| Crystal | Space group | Case | Theory | Result |
|---|---|---|---|---|
| Mg2N2Sr | P-3m1, no. 164 | temperature: 300 | Boltzmann equation in r²SCAN | mean lattice thermal conductivity at 300 K by the Boltzmann equation in r2SCAN 10.72 W/(m K); lattice thermal conductivity in r2SCAN at 300 K in the worst direction 8.00 W/(m K); ratio of the best direction's lattice thermal conductivity to the worst's at 300 K by the Boltzmann equation in r2SCAN 1.51; mean width of the phonons, as a share of their frequency, at 300 K by the Boltzmann equation in r2SCAN 1.64 %; share of the lattice thermal conductivity that is tunnelling between modes at 300 K by the Boltzmann equation in r2SCAN 1.79 % |
| N2ScZr | R-3m, no. 166 | - | DFT-r2SCAN | energy of formation -2.10 eV per atom |
| orthorhombic gallium ferrite (112) surface | - | - | r²SCAN+U | surface energy 1.40 J/m² |
| SrCu9Zn2 | I41/amd | wavelength: 633, thickness: 10 | DFT-PBEsol | yellowness b* 7; chroma C* 9; share of sunlight that a flat surface absorbs 22 %; transmittance of daylight through a film 10 nm thick 39 %; width of the hyperbolic range of photon energy 0.00 eV; contrast of the reflectance between polarisations at 633 nm 2 points |
| TaNbW | Fmm2 | - | the Boltzmann equation for a metal (r²SCAN, scaled by Ziman's formula, with PBEsol's spin-orbit correction) | phonon-limited resistivity at 77 K by Ziman's formula 1.81 μΩ cm |
| Mo4N3 | Imm2, no. 44 | - | DFT-r2SCAN | shear modulus 186 GPa; Young's modulus 474 GPa |
| BeCd3S4 (102) surface | I-42m, no. 121 | - | DFT-r2SCAN | ionization potential 6.38 eV |
| barium hexafluorotitanate (100) surface | Fm-3m, no. 225 | - | r²SCAN+U+rVV10 | ionization potential 9.08 eV |
| Ti5SiSb2 | I4/mcm | (001) surface | DFT-r2SCAN | surface energy 1.60 J/m² |
| ClCuH3N | I213, no. 199 | - | DFT-r2SCAN | net moment 0.00 μB per atom |
| yttrium dialuminide | Fd-3m, no. 227 | - | r²SCAN, at 300 K with vibrations | volume at 300 K with vibrations by r2SCAN 20.43 Å³ per atom |
| Sc4In2O9 | P-3c1 | - | evGW0 | computed band gap 6.14 eV |
| AuK3Sn4 (120) surface | Pmmn, no. 59 | - | r²SCAN+rVV10 | surface energy 0.34 J/m² |
| Ba3O4Zn | R-3c, no. 167 | - | DFT-r2SCAN | shear modulus 34 GPa; Young's modulus 89 GPa |
| Hf4CO | P21/c | - | DFT-r2SCAN | density 13.07 g/cm³; energy above competing phases 62 meV/atom; cohesive energy 7.28 eV/atom; states at Fermi level 0.31 per eV per atom |
| OSc3Zr | R3m, no. 160 | - | DFT-r2SCAN | shear modulus 33 GPa; Young's modulus 87 GPa |
| In5Te6 | C2/m, no. 12 | - | r²SCAN+rVV10 | plasma frequency along a 4.24 eV; plasma frequency along b 3.88 eV; plasma frequency along c 3.84 eV; highest plasma frequency of any direction 4.30 eV |
| LiTiF5 | C2/c | - | r²SCAN+U | computed band gap 4.86 eV |
| silver tetracyanoborate | P-43m, no. 215 | - | DFT-r2SCAN | bulk modulus 37 GPa |
| Cu2TeS2 | C2/m | (100) surface | r²SCAN+rVV10 | surface energy 0.25 J/m² |
| MgSb (101) surface | P4/nmm, no. 129 | - | DFT-r2SCAN | work function 4.35 eV |
| CrTe4Ti2 | C2/m, no. 12 | - | DFT-r2SCAN | bulk modulus 52 GPa |
| C2NTi6 | P42/mnm, no. 136 | - | DFT-r2SCAN | phonon-limited resistivity at 300 K along the best direction 21.30 μΩ cm |
| AuGaSn | P-6m2, no. 187 | - | DFT-r2SCAN | volume 21.3 Å³ per atom |